Computed values

DFT-r2SCAN predicts that triclinic NaTbP$_2$S$_6$ in #2 has a r.m.s. amplitude of vibration of phosphorus parallel to the a axis at 298 K of 0.106 angstrom, a root-mean-square displacement of phosphorus atoms along b at 298 K of 0.103 angstrom, a u$_{rms}$ of P along c at 298 K of 0.095 angstrom, a r.m.s. amplitude of vibration of sulfur parallel to the a axis at 298 K of 0.127 angstrom, a root-mean-square displacement of sulfur atoms along b at 298 K of 0.119 angstrom and a u$_{rms}$ of S along c at 298 K of 0.115 angstrom.
r2SCAN+rVV10 predicts that orthorhombic BaY$_2$Te$_4$ in #62 has a Ba RMS displacement per axis at 298 K of 0.111 angstrom, an Y RMS displacement per axis at 298 K of 0.103 angstrom and a Te RMS displacement per axis at 298 K of 0.104 angstrom.
DFT-r2SCAN gives orthorhombic YNiSn in #62 a phonon free energy F$_{ph}$(50 K) of 25 meV per atom, a phonon free energy F$_{ph}$(100 K) of 20 meV per atom, a phonon free energy F$_{ph}$(200 K) of -2 meV per atom, a phonon free energy F$_{ph}$(298 K) of -35 meV per atom, a phonon free energy F$_{ph}$(600 K) of -182 meV per atom and a phonon free energy F$_{ph}$(1000 K) of -436 meV per atom.
DFT-r2SCAN predicts that tetragonal Ba$_2$HfTiO$_6$ in #99 (300 K) has a median mean free path of heat-carrying phonons of 20 nm, a median speed of heat-carrying phonons of 2.9 km/s and a median relaxation time τ of the heat carriers of 7.7 ps.
r2SCAN+U+rVV10 predicts that MgV8O20 in Pm has a r.m.s. amplitude of vibration of magnesium parallel to the a axis at 298 K of 0.107 angstrom, a root-mean-square displacement of magnesium atoms along b at 298 K of 0.104 angstrom, a u$_{rms}$ of Mg along c at 298 K of 0.094 angstrom, a r.m.s. amplitude of vibration of vanadium parallel to the a axis at 298 K of 0.082 angstrom, a root-mean-square displacement of vanadium atoms along b at 298 K of 0.069 angstrom and a u$_{rms}$ of V along c at 298 K of 0.102 angstrom.
DFT-HSE06 predicts that monoclinic ThB$_4$O$_8$ in #15 has an electronic contribution to the dielectric constant of 3.46, an index of refraction of 1.86, a linear birefringence of 0.036, a sub-bandgap reflectance of 0.090 and an electronic part of the polarisability (α$_{el}$) of 12.1 Å³ per formula unit.
DFT-r2SCAN predicts that the 2p core orbital of gallium in tetragonal Nb$_5$GaSb$_2$ in #140 (reference: gallium, in space group 64) has a XPS binding energy referenced to E$_F$ of 1115.92 eV, a core-level shift (CLS) of -0.48 eV, a core-level shift in the initial-state approximation of -0.47 eV and a screening contribution to the core-level shift of -0.01 eV.
r2SCAN+U gives monoclinic FeCrV$_4$O$_{12}$ in #5 (remark: without LO-TO splitting) a top zone-centre optical mode of 909 cm^-1.
HSE06 with spin–orbit coupling gives Ba2SrAl2As4 in C2/m an electrical conductivity per relaxation time σ/τ of the undoped material at 600 K of 0.0038 ×10¹⁸ per Ω m s and an electrical conductivity per relaxation time σ/τ of the undoped material at 900 K of 0.083 ×10¹⁸ per Ω m s.
DFT-r2SCAN predicts that La3Bi5O12 in I-43m has a La RMS displacement per axis at 298 K of 0.083 angstrom, a Bi RMS displacement per axis at 298 K of 0.082 angstrom and an O RMS displacement per axis at 298 K of 0.104 angstrom.
DFT-r2SCAN predicts that monoclinic InAl$_7$N$_8$ in #8 has a Fröhlich α for holes of 2.0 and an electron polaron coupling constant α of 0.66.
DFT-r2SCAN predicts that BaZr4(PO4)6 in R-3 has an ω$_{max}$ of 1238 cm^-1, a highest long-wavelength LO phonon frequency ω$_{LO}$ of 1236 cm^-1, an average phonon frequency of 483 cm^-1, a Debye temperature from the mean lattice vibrational frequency of 926 K, a width of the widest forbidden frequency range between phonon bands of 332 cm^-1 and an E$_{ZPE}$ of 89.8 meV per atom.